DFT results

EV93 gives rhombohedral C12H12CrO6 (R3) (pressure: 0.5 GPa) (remark: doubtful: the result may have an error that comes from the set-up or the analysis) an average electron effective mass of 5.95 mₑ.

MACE-MPA-0 (machine-learned potential) predicts that tetragonal W2B (I4/mcm) (uniaxial strain ∥ [001]: -2.25%) has a strain energy of 6.856 meV per atom and a uniaxial stress (tension positive) of -8.078 GPa.

DFT (r2SCAN) predicts that FeCo2Ni9 (P4/mmm) (at 4 GPa) has a volume per atom of 10.5 A^3/atom.

DFT (r2SCAN) gives hexagonal AlMnLa3S7 (P63) (↑↓↑↓ spin stacking of (0001) planes) a total magnetic moment per atom of 0.00 Bohr magnetons per atom.